Computed values

formula, system, method, remark, result
"free-standing ZrO2 slab (parent phase: monoclinic P21/c, orientation: (111), cation layers: 5)", after adsorption of 5 H2O per 49 Å² on each of the two surfaces, r2SCAN+rVV10, not checked against measurements, energy measured from the monoclinic (P21/c) bulk and a reservoir of free H2O at 0 K -135.9 meV per cation
T-phase (P42/nmc) Hf0.5Zr0.5O2 (101) film with 6 layers of metal ions and vacuum on both sides, "3.6 x 3.6 x 5.2 Å reference cell for hkl, interleaved Hf and Zr planes, top and bottom surfaces each with 2 H2O adsorbed per 45 Å² cell", r2SCAN+rVV10, not checked against measurements, "energy measured from the monoclinic (P21/c) bulk and a reservoir of free H2O at 0 K 196.1 meV per cation; relative energy of the parent bulk polymorph, referenced to bulk monoclinic P21/c 94.9 meV per cation"